Computed values

B migration by the interstitial mechanism in alpha-quartz GeO2 (P3121) (path: the lowest for long-range travel, charge +1) was studied in HSE06 (remark: not checked against measurements), where its minimum eigenvalue of ΔP_ij = P_ij(saddle) − ⟨P_ij(ground state)⟩, averaged over orientations, P being the elastic dipole tensor (positive for expansion) equals -6.0 eV, its middle eigenvalue of ΔP = P_saddle − ⟨P_ground state⟩, with ⟨ ⟩ the average over orientations (positive for lattice expansion) equals 0.0 eV and its highest principal value of the activation elastic dipole tensor (saddle point minus orientation-averaged ground state, positive for expansion) equals 6.2 eV.

Within r2SCAN, vacancy-assisted diffusion of substitutional cobalt on silver sites in face-centered cubic Ag (path: the lowest for long-range travel) (remark: a rival form or path lies close; the same calculation in PBEsol missed its lab check) is found to have a minimum eigenvalue of ΔP_ij = P_ij(saddle) − ⟨P_ij(ground state)⟩, averaged over orientations, P being the elastic dipole tensor (positive for expansion) of 0.0 eV, a middle eigenvalue of ΔP = P_saddle − ⟨P_ground state⟩, with ⟨ ⟩ the average over orientations (positive for lattice expansion) of 1.2 eV and a highest principal value of the activation elastic dipole tensor (saddle point minus orientation-averaged ground state, positive for expansion) of 5.2 eV.

Interstitial titanium (Tiᵢ) diffusion in monoclinic HfO₂ (path: the lowest for long-range travel along one line, charge +4) was studied in r2SCAN (remark: a rival form or path lies close; not checked against measurements), where its minimum eigenvalue of ΔP_ij = P_ij(saddle) − ⟨P_ij(ground state)⟩, averaged over orientations, P being the elastic dipole tensor (positive for expansion) equals 0.4 eV, its middle eigenvalue of ΔP = P_saddle − ⟨P_ground state⟩, with ⟨ ⟩ the average over orientations (positive for lattice expansion) equals 7.4 eV and its highest principal value of the activation elastic dipole tensor (saddle point minus orientation-averaged ground state, positive for expansion) equals 21.3 eV.

Interstitial bromine (Brᵢ) diffusion in diamond (C) (path: the lowest for long-range travel, charge +1) was studied in PBEsol (remark: the same calculation in r2SCAN missed its lab check), where its minimum eigenvalue of ΔP_ij = P_ij(saddle) − ⟨P_ij(ground state)⟩, averaged over orientations, P being the elastic dipole tensor (positive for expansion) equals -31.3 eV, its middle eigenvalue of ΔP = P_saddle − ⟨P_ground state⟩, with ⟨ ⟩ the average over orientations (positive for lattice expansion) equals -17.5 eV and its highest principal value of the activation elastic dipole tensor (saddle point minus orientation-averaged ground state, positive for expansion) equals 48.0 eV.

Interstitial sulfur (Sᵢ) diffusion in α-quartz SiO₂ (path: the lowest for long-range travel along one line, charge -2) was studied in r2SCAN (remark: a rival form or path lies close; not checked against measurements), where its minimum eigenvalue of ΔP_ij = P_ij(saddle) − ⟨P_ij(ground state)⟩, averaged over orientations, P being the elastic dipole tensor (positive for expansion) equals -2.5 eV, its middle eigenvalue of ΔP = P_saddle − ⟨P_ground state⟩, with ⟨ ⟩ the average over orientations (positive for lattice expansion) equals 2.3 eV and its highest principal value of the activation elastic dipole tensor (saddle point minus orientation-averaged ground state, positive for expansion) equals 2.5 eV.

Interstitial zinc (Znᵢ) diffusion in ordered Hf₀.₅Zr₀.₅O₂ (#7) (an ordered alloy, path: the lowest for long-range travel along one line, charge +2) was studied in HSE06 (remark: a rival form or path lies close; not checked against measurements), where its minimum eigenvalue of ΔP_ij = P_ij(saddle) − ⟨P_ij(ground state)⟩, averaged over orientations, P being the elastic dipole tensor (positive for expansion) equals -9.3 eV, its middle eigenvalue of ΔP = P_saddle − ⟨P_ground state⟩, with ⟨ ⟩ the average over orientations (positive for lattice expansion) equals 1.9 eV and its highest principal value of the activation elastic dipole tensor (saddle point minus orientation-averaged ground state, positive for expansion) equals 8.7 eV.

Vacancy-assisted diffusion of substitutional magnesium on lanthanum sites in hexagonal La₂O₃ (path: the lowest for long-range travel within one plane, charge -4) was studied in r2SCAN (remark: the pair may not be bound; a rival form or path lies close; not checked against measurements), where its minimum eigenvalue of ΔP_ij = P_ij(saddle) − ⟨P_ij(ground state)⟩, averaged over orientations, P being the elastic dipole tensor (positive for expansion) equals -6.1 eV, its middle eigenvalue of ΔP = P_saddle − ⟨P_ground state⟩, with ⟨ ⟩ the average over orientations (positive for lattice expansion) equals -1.0 eV and its highest principal value of the activation elastic dipole tensor (saddle point minus orientation-averaged ground state, positive for expansion) equals 10.3 eV.

Within DD-r2SCAN, vacancy-assisted diffusion of substitutional carbon on silicon sites in diamond cubic Si (path: the lowest for long-range travel, charge -1) (remark: a rival form or path lies close; the same calculation in r2SCAN missed its lab check) is found to have a minimum eigenvalue of ΔP_ij = P_ij(saddle) − ⟨P_ij(ground state)⟩, averaged over orientations, P being the elastic dipole tensor (positive for expansion) of -27.6 eV, a middle eigenvalue of ΔP = P_saddle − ⟨P_ground state⟩, with ⟨ ⟩ the average over orientations (positive for lattice expansion) of -0.4 eV and a highest principal value of the activation elastic dipole tensor (saddle point minus orientation-averaged ground state, positive for expansion) of 13.8 eV.

Within PBEsol, interstitial antimony (Sbᵢ) diffusion in diamond-cubic Ge (path: the lowest for long-range travel, charge +1) (remark: a rival form or path lies close; the same calculation in r2SCAN missed its lab check) is found to have a minimum eigenvalue of ΔP_ij = P_ij(saddle) − ⟨P_ij(ground state)⟩, averaged over orientations, P being the elastic dipole tensor (positive for expansion) of -4.3 eV, a middle eigenvalue of ΔP = P_saddle − ⟨P_ground state⟩, with ⟨ ⟩ the average over orientations (positive for lattice expansion) of -2.0 eV and a highest principal value of the activation elastic dipole tensor (saddle point minus orientation-averaged ground state, positive for expansion) of 10.5 eV.

Interstitial nitrogen (Nᵢ) diffusion in magnesium oxide (MgO) (#225) (path: the lowest for long-range travel, charge +1) was studied in HSE06 (remark: the supercell may bias an open shell's anisotropy; not checked against measurements), where its minimum eigenvalue of ΔP_ij = P_ij(saddle) − ⟨P_ij(ground state)⟩, averaged over orientations, P being the elastic dipole tensor (positive for expansion) equals -6.2 eV, its middle eigenvalue of ΔP = P_saddle − ⟨P_ground state⟩, with ⟨ ⟩ the average over orientations (positive for lattice expansion) equals -3.5 eV and its highest principal value of the activation elastic dipole tensor (saddle point minus orientation-averaged ground state, positive for expansion) equals 8.7 eV.

Within HSE06, S migration by the interstitial mechanism in α-Al2O3 (R-3c) (path: the lowest for long-range travel, charge -2) (remark: a rival form or path lies close; not checked against measurements) is found to have a minimum eigenvalue of ΔP_ij = P_ij(saddle) − ⟨P_ij(ground state)⟩, averaged over orientations, P being the elastic dipole tensor (positive for expansion) of -10.3 eV, a middle eigenvalue of ΔP = P_saddle − ⟨P_ground state⟩, with ⟨ ⟩ the average over orientations (positive for lattice expansion) of -4.6 eV and a highest principal value of the activation elastic dipole tensor (saddle point minus orientation-averaged ground state, positive for expansion) of 5.8 eV.

Within HSE06, vacancy-assisted diffusion of substitutional gallium on indium sites in bixbyite In₂O₃ (#206) (path: the lowest for long-range travel, charge -3) (remark: a rival form or path lies close; not checked against measurements) is found to have a minimum eigenvalue of ΔP_ij = P_ij(saddle) − ⟨P_ij(ground state)⟩, averaged over orientations, P being the elastic dipole tensor (positive for expansion) of -8.8 eV, a middle eigenvalue of ΔP = P_saddle − ⟨P_ground state⟩, with ⟨ ⟩ the average over orientations (positive for lattice expansion) of 1.5 eV and a highest principal value of the activation elastic dipole tensor (saddle point minus orientation-averaged ground state, positive for expansion) of 7.7 eV.

Within RPBE, vacancy-assisted diffusion of substitutional magnesium on cobalt sites in alpha-Co (path: the lowest for long-range travel) (remark: a rival form or path lies close; this method missed its lab check) is found to have a minimum eigenvalue of ΔP_ij = P_ij(saddle) − ⟨P_ij(ground state)⟩, averaged over orientations, P being the elastic dipole tensor (positive for expansion) of -2.6 eV, a middle eigenvalue of ΔP = P_saddle − ⟨P_ground state⟩, with ⟨ ⟩ the average over orientations (positive for lattice expansion) of 3.2 eV and a highest principal value of the activation elastic dipole tensor (saddle point minus orientation-averaged ground state, positive for expansion) of 5.4 eV.

Vacancy-assisted diffusion of substitutional titanium on gold sites in Au (#225) (path: the lowest for long-range travel) was studied in RPBE (remark: the same calculation in PBEsol missed its lab check), where its minimum eigenvalue of ΔP_ij = P_ij(saddle) − ⟨P_ij(ground state)⟩, averaged over orientations, P being the elastic dipole tensor (positive for expansion) equals 1.4 eV, its middle eigenvalue of ΔP = P_saddle − ⟨P_ground state⟩, with ⟨ ⟩ the average over orientations (positive for lattice expansion) equals 1.4 eV and its highest principal value of the activation elastic dipole tensor (saddle point minus orientation-averaged ground state, positive for expansion) equals 6.8 eV.

Vacancy-assisted diffusion of substitutional boron on gallium sites in hexagonal GaN (path: the lowest for long-range travel, charge -3) was studied in r2SCAN (remark: a rival form or path lies close; not checked against measurements), where its minimum eigenvalue of ΔP_ij = P_ij(saddle) − ⟨P_ij(ground state)⟩, averaged over orientations, P being the elastic dipole tensor (positive for expansion) equals 2.7 eV, its middle eigenvalue of ΔP = P_saddle − ⟨P_ground state⟩, with ⟨ ⟩ the average over orientations (positive for lattice expansion) equals 6.6 eV and its highest principal value of the activation elastic dipole tensor (saddle point minus orientation-averaged ground state, positive for expansion) equals 14.6 eV.

Vacancy-assisted diffusion of substitutional carbon on oxygen sites in anatase (TiO₂) (path: the lowest for long-range travel along one line, charge 0) was studied in r2SCAN (remark: a rival form or path lies close; not checked against measurements), where its minimum eigenvalue of ΔP_ij = P_ij(saddle) − ⟨P_ij(ground state)⟩, averaged over orientations, P being the elastic dipole tensor (positive for expansion) equals -2.2 eV, its middle eigenvalue of ΔP = P_saddle − ⟨P_ground state⟩, with ⟨ ⟩ the average over orientations (positive for lattice expansion) equals 1.0 eV and its highest principal value of the activation elastic dipole tensor (saddle point minus orientation-averaged ground state, positive for expansion) equals 6.7 eV.